The Al_Ni defect in NiMgSi in P4/nmm (on 1 of 8 sublattice sites) was studied in r2SCAN meta-GGA, where its lattice constant a equals 3.850 Å, its lattice constant c equals 6.119 Å, its mean distance from the doped site to its 4 nearest neighbours equals 2.472 Å and its change in volume per atom equals 1.562 %.